Simulation summary

## Ga₃As₂Sb [Imm2], (010) surface plane, t_film = 6.2 Å
BLYP+D3(BJ) results
remark: doubtful: it includes the strain energy of another functional's geometry
surface formation energy: 0.98 J/m^2

## BaTa₂O₆ [Pbam], (100) surface plane, t_film = 9.1 Å
DFT (PBEsol) results
surface formation energy: 0.82 J/m^2

## Fe2P-type Pd₂Si, (101̄0) surface plane, t_film = 22.4 Å
DFT (PBEsol) results
surface formation energy: 1.74 J/m^2

## HfPdAl [F-43m], (110) surface, 8.7 Å film
DFT (PBEsol) results
surface formation energy: 1.69 J/m^2